Relaxed structures from a DFT study of Cu on Al's site at the As core of the 90° Shockley partial in AlAs (F-43m)

They can include metastable forms and reference structures, such as a clean host or a free molecule. Learned potentials proposed many of the starting structures, and made any amorphous part.

The defect in the dipole's cell (Al287As288Cu, net moment 2 μB), relaxed in r2SCAN:
576
Lattice="19.6482 -19.728 0.0167 22.0094 19.728 -0.0284 0 0 16.0645" pbc="T T T"
Al 22.737 -16.019 0.013
As 15.684 -13.558 0.01
Al 18.012 -12.734 0.009
As 10.991 -10.267 0.023
Al 29.58 -6.231 0.007
Al 8.619 -6.122 0.016
As 29.598 -3.75 0.008
As 8.534 -3.657 0.016
Al 3.814 -2.862 0.012
Al 1.104 0.419 0.014
As 35.474 2.831 0.011
As 21.193 2.876 -0.008
Al 16.675 3.747 -0.007
Al 23.527 3.717 -0.009
Al 37.8 3.706 -0.013
As 30.652 6.121 0.041
As 16.739 6.188 0.003
As 23.635 6.176 -0.001
Al 19.041 6.997 -0.001
Al 25.965 6.995 0.006
Al 32.99 6.971 0.005
As 12.159 9.415 -0.007
As 19.06 9.449 0.007
As 26.001 9.46 0.002
Al 14.453 10.221 0.034
Al 21.36 10.282 -0.002
Al 28.329 10.285 0.013
As 21.318 12.742 -0.007
As 28.305 12.754 -0.004
Al 16.712 13.48 0.003
Al 23.626 13.568 -0.01
As 23.512 16.028 -0.022
Al 18.873 16.826 -0.022
As 3.447 -0.415 0.074
Al 7.993 0.431 0.053
Al 30.635 3.637 0.101
As 14.429 12.664 0.083
Al 31.911 -3.032 0.227
Al 14.08 0.631 0.158
As 32.474 -0.618 0.747
Al 11.522 0.64 1.532
As 34.775 -0.62 1.753
As 12.255 -3.599 1.869
As 28.849 -0.471 1.941
Al 24.376 0.429 1.927
As 10.962 2.976 1.932
As 16.979 -16.844 2.014
Al 19.293 -16.015 2.018
As 19.177 -13.558 2.015
As 26.068 -13.519 1.989
Al 14.481 -12.765 2.02
Al 21.49 -12.735 2.012
As 14.48 -10.281 2.013
As 21.458 -10.276 2.007
As 28.342 -10.27 1.99
Al 16.819 -9.453 2.014
Al 30.66 -9.519 2.007
Al 9.828 -9.406 2.035
Al 23.767 -9.447 2.004
As 30.645 -7.089 2.029
As 16.866 -6.982 2.014
As 23.798 -6.99 1.999
As 9.84 -6.911 2.024
Al 19.208 -6.166 2.003
Al 26.111 -6.186 1.987
Al 12.193 -6.086 1.956
As 5.036 -3.666 2.028
As 19.337 -3.701 2.011
As 26.199 -3.721 1.994
Al 35.142 -3.054 2.02
Al 14.687 -2.852 1.978
Al 21.68 -2.865 1.995
Al 28.51 -2.938 2.006
As 22.02 -0.412 1.98
Al 17.509 0.419 2.008
Al 39.319 0.431 1.971
As 4.233 2.872 2
As 17.753 2.871 2.003
As 24.693 2.881 1.989
Al 34.196 3.583 2.022
Al 20.067 3.707 2.002
Al 27.061 3.687 2.003
Al 6.49 3.766 1.969
Al 13.241 3.81 2.003
As 34.151 6.082 2.004
As 13.297 6.232 2.009
As 20.173 6.165 2.008
As 27.139 6.157 2.01
Al 8.715 7.023 1.955
Al 15.606 6.991 2.018
Al 22.484 7.003 2.007
As 15.613 9.43 2.036
As 22.519 9.465 2.008
As 29.514 9.45 2.023
Al 17.906 10.253 2.018
Al 24.837 10.294 2.008
As 17.867 12.706 2.021
As 24.809 12.76 2.002
Al 20.153 13.547 2.005
Al 27.131 13.596 2.006
As 20.033 16.007 1.988
Al 22.32 16.849 1.984
As 21.991 19.305 1.985
Al 32.933 -6.315 2.133
Al 7.362 -2.791 2.058
As 15.189 -0.426 2.053
Al 4.656 0.429 2.052
Al 29.486 6.963 2.052
As 7.052 -0.339 2.172
As 31.764 2.783 2.156
As 32.886 -3.875 2.269
Al 31.079 0.408 2.479
As 11.816 -0.417 3.744
Al 11.187 -2.8 3.937
As 38.114 -0.425 3.921
Al 27.704 0.416 3.896
Al 35.733 0.412 3.889
As 20.445 -16.852 4.024
Al 22.745 -16.022 4.028
As 15.68 -13.568 4.023
As 22.633 -13.567 4.02
Al 18.008 -12.742 4.021
Al 24.93 -12.737 4.014
As 10.994 -10.277 4.036
As 17.984 -10.28 4.018
As 24.889 -10.288 4.011
Al 20.308 -9.458 4.014
Al 27.194 -9.49 4.003
Al 13.321 -9.41 4.015
As 27.185 -7.051 4.004
As 20.348 -6.996 4.01
As 13.344 -6.919 3.995
Al 29.503 -6.341 4.025
Al 22.666 -6.164 4.004
Al 15.705 -6.13 4.019
Al 8.682 -6.018 4.037
As 29.485 -3.918 4.009
As 15.803 -3.657 4.028
As 22.79 -3.703 4.003
As 8.707 -3.498 4.042
Al 3.792 -2.871 4.026
Al 18.19 -2.861 4.014
Al 25.111 -2.88 3.998
As 3.454 -0.418 4.014
As 25.4 -0.42 3.97
Al 1.127 0.423 3.998
Al 20.904 0.422 4.009
As 28.212 2.843 4.032
As 14.332 2.871 3.98
As 21.202 2.875 4.005
As 35.451 2.857 4.011
As 7.56 3.014 4.003
Al 16.633 3.697 4.014
Al 23.536 3.712 3.999
Al 37.794 3.697 3.988
Al 9.851 3.805 3.986
As 9.857 6.24 3.96
As 16.724 6.15 4.024
As 23.646 6.177 4.009
Al 12.156 7.022 4.014
Al 19.027 6.977 4.018
Al 25.975 7.006 4.014
Al 32.992 6.958 4.02
As 19.054 9.432 4.022
As 12.151 9.452 4.018
As 26.02 9.479 4.013
Al 21.354 10.272 4.018
Al 28.352 10.32 4.023
As 21.312 12.732 4.015
As 28.358 12.808 4.01
Al 16.718 13.495 4.039
Al 23.617 13.561 4.009
As 23.496 16.019 3.995
Al 18.874 16.848 3.988
As 36.279 -3.775 4.052
As 18.544 -0.412 4.054
Al 14.096 0.414 4.073
As 30.648 6.111 4.083
Al 14.464 10.208 4.052
As 14.448 12.642 4.103
Al 30.622 3.626 4.152
Al 31.697 -3.052 4.273
Al 8.038 0.618 4.28
As 31.185 -0.628 4.805
Al 10.351 0.614 5.409
As 28.872 -0.619 5.779
As 34.803 -0.485 5.931
Al 39.299 0.418 5.939
As 10.985 2.937 5.946
As 16.958 -16.855 6.027
Al 19.279 -16.027 6.031
As 19.167 -13.567 6.032
As 26.064 -13.522 6.037
Al 14.515 -12.727 6.032
Al 21.482 -12.745 6.03
As 14.496 -10.256 6.02
As 21.447 -10.285 6.025
As 28.339 -10.272 6.014
Al 23.755 -9.458 6.018
Al 30.651 -9.499 6.046
Al 9.83 -9.408 6.043
Al 16.832 -9.443 6.024
As 30.635 -7.064 6.049
As 16.874 -6.979 6.016
As 23.774 -7.004 6.015
As 9.842 -6.914 6.04
Al 19.212 -6.164 6.018
Al 26.086 -6.214 6.014
Al 12.192 -6.073 6.023
As 26.156 -3.76 6.016
As 5.005 -3.702 6.026
As 19.342 -3.703 6.012
As 12.251 -3.582 6.027
Al 28.47 -3.044 6.015
Al 35.115 -2.953 6.043
Al 21.683 -2.867 6.013
Al 7.316 -2.812 6.036
As 22.026 -0.416 6.01
Al 24.351 0.441 5.995
As 4.215 2.875 6.027
As 17.749 2.864 6.021
As 24.676 2.891 6.014
Al 13.269 3.737 5.995
Al 20.065 3.697 6.015
Al 27.031 3.711 6.015
Al 6.484 3.761 6.037
As 13.294 6.179 6.002
As 20.173 6.158 6.023
As 27.13 6.175 6.027
As 34.198 6.159 6.027
Al 8.715 7.017 5.983
Al 15.595 6.978 6.035
Al 22.485 6.992 6.019
As 22.517 9.454 6.023
As 29.51 9.465 6.037
Al 17.905 10.24 6.032
Al 24.833 10.28 6.022
As 17.867 12.69 6.041
As 24.797 12.741 6.015
Al 20.149 13.552 6.022
Al 27.117 13.57 6.013
As 20.032 16.016 6.002
Al 22.321 16.856 6.002
As 22.007 19.316 5.975
Al 32.934 -6.306 6.122
Al 14.666 -2.805 6.06
As 6.749 -0.413 6.108
Al 4.474 0.416 6.067
Al 17.385 0.419 6.07
Al 34.274 3.692 6.055
Al 29.474 6.985 6.066
As 15.608 9.422 6.058
As 32.9 -3.863 6.205
As 15.002 -0.358 6.192
As 31.942 2.832 6.176
Al 32.588 0.447 6.496
As 10.216 -0.413 7.69
Al 10.835 -2.794 7.939
As 25.556 -0.413 7.944
Al 27.942 0.428 7.912
Al 35.956 0.39 7.895
As 20.432 -16.855 8.043
Al 22.73 -16.022 8.046
As 15.683 -13.56 8.044
As 22.634 -13.562 8.039
Al 18.01 -12.736 8.043
Al 24.923 -12.696 8.032
As 17.984 -10.271 8.037
As 24.901 -10.25 8.028
Al 20.31 -9.451 8.036
Al 13.328 -9.433 8.032
Al 27.213 -9.447 8.025
As 13.372 -6.958 8.009
As 20.348 -6.987 8.032
As 27.227 -6.997 8.015
Al 15.724 -6.155 8.028
Al 22.672 -6.16 8.03
As 36.264 -3.801 8.034
As 15.856 -3.697 8.023
As 22.796 -3.694 8.024
Al 3.809 -2.865 8.045
Al 18.218 -2.874 8.027
Al 25.123 -2.865 8.023
As 18.589 -0.431 8.018
As 38.264 -0.437 7.979
Al 1.099 0.416 8.049
Al 20.908 0.424 8.008
As 35.474 2.828 8.046
As 7.627 2.876 8.013
As 21.2 2.876 8.025
As 28.24 2.871 8.001
As 14.41 3.013 8.019
Al 23.529 3.717 8.024
Al 37.799 3.704 8.021
Al 9.878 3.772 7.957
Al 16.693 3.763 8.031
As 9.855 6.208 7.98
As 16.756 6.201 8.041
As 23.636 6.176 8.032
Al 12.16 6.984 8.01
Al 19.051 7.007 8.034
Al 25.966 6.993 8.038
Al 32.99 6.97 8.038
As 12.155 9.412 8.017
As 19.065 9.456 8.043
As 25.999 9.456 8.035
Al 21.364 10.285 8.032
Al 28.327 10.279 8.046
As 21.318 12.744 8.03
As 28.298 12.745 8.028
Al 16.692 13.478 8.043
Al 23.625 13.568 8.025
As 23.508 16.027 8.012
Al 18.871 16.824 8.016
As 10.992 -10.267 8.056
Al 29.548 -6.23 8.068
Al 8.61 -6.13 8.05
As 29.588 -3.751 8.062
As 8.517 -3.673 8.051
As 3.438 -0.418 8.108
Al 7.925 0.404 8.077
Al 30.635 3.636 8.133
As 30.652 6.12 8.072
Al 14.447 10.222 8.065
As 14.398 12.666 8.135
Al 31.903 -3.034 8.275
Al 13.978 0.618 8.28
As 32.468 -0.618 8.783
Al 11.65 0.61 9.385
As 34.77 -0.628 9.787
As 12.262 -3.582 9.889
As 16.979 -16.845 10.049
As 19.179 -13.557 10.049
As 26.066 -13.529 10.021
Al 21.491 -12.734 10.046
As 14.481 -10.281 10.046
As 21.462 -10.275 10.041
As 28.342 -10.285 10.017
Al 16.82 -9.452 10.047
Al 30.652 -9.5 10.029
Al 23.772 -9.442 10.042
As 16.865 -6.982 10.048
As 23.807 -6.987 10.034
Al 19.206 -6.164 10.043
Al 26.133 -6.182 10.039
Al 12.195 -6.068 9.984
As 19.338 -3.7 10.044
As 26.206 -3.716 10.023
Al 21.682 -2.863 10.032
Al 14.705 -2.823 10.011
As 28.848 -0.46 9.967
As 22.028 -0.41 10.012
Al 24.382 0.428 9.964
Al 39.32 0.429 10.008
As 4.225 2.867 10.033
As 10.969 2.931 9.953
As 17.773 2.87 10.036
As 24.696 2.881 10.023
Al 20.076 3.708 10.038
Al 27.063 3.687 10.035
Al 6.485 3.755 9.995
Al 13.232 3.804 9.998
As 34.151 6.083 10.037
As 13.294 6.233 10.038
As 20.18 6.166 10.041
As 27.141 6.157 10.042
Al 8.712 7.016 9.983
Al 15.601 6.996 10.046
Al 22.488 7.003 10.041
As 22.521 9.464 10.042
Al 24.837 10.292 10.042
As 24.808 12.757 10.035
Al 20.144 13.547 10.039
Al 27.129 13.593 10.038
As 20.032 16.006 10.024
Al 22.319 16.849 10.019
As 21.995 19.305 10.026
Al 19.293 -16.015 10.053
Al 14.481 -12.764 10.053
Al 9.83 -9.403 10.067
As 30.547 -7.103 10.075
As 9.844 -6.909 10.055
As 5.029 -3.671 10.06
Al 35.117 -3.067 10.059
Al 28.523 -2.932 10.093
Al 7.354 -2.797 10.091
As 15.28 -0.428 10.081
Al 4.643 0.424 10.092
Al 17.554 0.411 10.053
Al 34.195 3.585 10.056
Al 29.487 6.964 10.084
As 15.606 9.435 10.069
As 29.516 9.451 10.055
Al 17.899 10.255 10.05
As 17.855 12.708 10.057
Al 32.837 -6.329 10.184
As 7.025 -0.348 10.217
As 31.765 2.786 10.188
As 32.859 -3.884 10.316
Al 31.073 0.413 10.517
As 11.803 -0.398 11.697
Al 27.709 0.42 11.93
Al 35.728 0.41 11.921
Al 24.939 -12.73 12.045
As 24.91 -10.279 12.042
Al 20.313 -9.455 12.048
Al 27.225 -9.461 12.029
Al 13.32 -9.407 12.045
As 20.358 -6.994 12.045
As 27.275 -7.036 12.004
As 13.343 -6.916 12.023
Al 22.682 -6.164 12.041
As 29.448 -3.994 12.036
As 22.796 -3.702 12.037
Al 18.195 -2.86 12.049
Al 25.122 -2.885 12.031
Al 11.199 -2.77 11.954
As 25.406 -0.422 12.005
As 38.111 -0.426 11.955
Al 1.135 0.424 12.04
Al 14.092 0.4 12.034
As 14.327 2.865 11.988
As 21.21 2.876 12.043
As 35.451 2.856 12.043
As 7.564 3.008 12.029
Al 16.625 3.695 12.029
Al 23.541 3.713 12.035
Al 37.794 3.697 12.021
Al 9.856 3.802 11.969
As 16.721 6.15 12.05
As 9.857 6.238 11.987
As 23.649 6.178 12.044
Al 12.15 7.038 12.034
Al 19.024 6.977 12.046
Al 25.978 7.005 12.047
As 12.136 9.463 12.05
As 26.022 9.478 12.046
Al 21.351 10.271 12.048
As 21.311 12.731 12.044
As 28.361 12.809 12.041
Al 23.617 13.56 12.04
As 23.498 16.019 12.028
Al 18.866 16.846 12.021
As 20.45 -16.85 12.059
Al 22.751 -16.02 12.062
As 15.681 -13.568 12.055
As 22.64 -13.563 12.054
Al 18.009 -12.741 12.054
As 10.994 -10.275 12.068
As 17.988 -10.278 12.05
Cu 29.553 -6.346 12.071
Al 15.705 -6.132 12.053
Al 8.685 -6.014 12.065
As 36.27 -3.778 12.084
As 15.809 -3.663 12.058
As 8.716 -3.496 12.068
Al 3.794 -2.872 12.059
As 3.464 -0.418 12.068
As 18.586 -0.416 12.098
Al 20.931 0.422 12.053
As 28.212 2.848 12.065
As 30.649 6.113 12.116
Al 32.992 6.96 12.052
As 19.051 9.432 12.052
Al 14.445 10.217 12.081
Al 28.354 10.321 12.054
As 14.412 12.648 12.135
Al 16.687 13.491 12.069
Al 30.622 3.629 12.185
Al 31.623 -3.074 12.31
Al 8.049 0.613 12.303
As 31.18 -0.626 12.84
Al 10.386 0.628 13.381
As 28.876 -0.603 13.818
As 28.354 -10.268 14.044
Al 23.77 -9.451 14.044
As 16.877 -6.98 14.049
As 23.82 -6.998 14.039
Al 26.157 -6.212 14.014
As 26.176 -3.757 14.048
As 19.346 -3.705 14.047
As 12.251 -3.586 14.047
Al 28.493 -3.036 13.999
Al 21.689 -2.868 14.046
As 34.799 -0.485 13.963
Al 24.361 0.439 14.033
Al 39.298 0.419 13.971
As 17.737 2.866 14.047
As 10.972 2.952 13.957
Al 13.25 3.749 13.979
Al 20.061 3.698 14.046
As 13.288 6.189 14.028
Al 8.72 7.025 14.007
As 24.801 12.743 14.046
Al 20.147 13.552 14.048
Al 27.121 13.573 14.043
As 20.033 16.016 14.031
Al 22.322 16.857 14.033
As 22.006 19.316 14.009
As 16.961 -16.853 14.059
Al 19.282 -16.024 14.064
As 19.172 -13.564 14.064
As 26.071 -13.52 14.069
Al 14.516 -12.725 14.064
Al 21.487 -12.74 14.061
As 14.497 -10.254 14.05
As 21.458 -10.28 14.056
Al 30.658 -9.455 14.087
Al 9.831 -9.407 14.075
Al 16.833 -9.443 14.057
As 30.598 -7.054 14.061
As 9.843 -6.913 14.07
Al 19.216 -6.165 14.05
Al 12.193 -6.077 14.05
As 5.013 -3.698 14.059
Al 35.097 -2.957 14.069
Al 7.328 -2.817 14.06
Al 14.665 -2.829 14.085
As 22.038 -0.418 14.057
Al 4.508 0.419 14.112
Al 17.403 0.421 14.087
As 4.227 2.876 14.061
As 24.68 2.89 14.051
Al 27.034 3.71 14.051
Al 34.274 3.696 14.086
Al 6.494 3.764 14.06
As 20.169 6.158 14.054
As 27.132 6.175 14.062
As 34.199 6.162 14.059
Al 15.59 6.981 14.056
Al 22.483 6.993 14.051
Al 29.475 6.987 14.099
As 15.602 9.423 14.084
As 22.517 9.454 14.054
As 29.511 9.467 14.07
Al 17.899 10.239 14.061
Al 24.834 10.281 14.053
As 17.865 12.689 14.06
Al 32.883 -6.323 14.166
As 32.885 -3.871 14.224
As 6.799 -0.41 14.165
As 15.005 -0.374 14.169
As 31.943 2.838 14.209
Al 32.585 0.452 14.522
As 10.356 -0.388 15.724
Al 27.948 0.428 15.943
Al 35.956 0.393 15.92
Al 27.221 -9.444 16.044
As 13.371 -6.96 16.039
Al 22.689 -6.162 16.048
Al 25.13 -2.867 16.044
Al 10.865 -2.809 15.976
As 25.563 -0.415 15.983
As 38.262 -0.435 16.009
Al 20.899 0.423 16.043
As 7.636 2.889 16.048
As 28.242 2.87 16.041
As 14.352 3.027 16.043
Al 9.878 3.79 15.967
As 9.858 6.221 16.014
Al 12.165 6.99 16.044
As 20.438 -16.853 16.075
As 22.638 -13.559 16.07
Al 24.927 -12.692 16.06
As 17.986 -10.27 16.069
As 24.908 -10.246 16.059
Al 20.313 -9.45 16.064
Al 13.328 -9.435 16.064
As 20.36 -6.987 16.059
As 27.251 -6.993 16.056
Al 15.724 -6.159 16.06
As 36.267 -3.799 16.056
As 15.854 -3.698 16.056
As 22.802 -3.697 16.057
Al 18.219 -2.878 16.058
As 18.57 -0.431 16.055
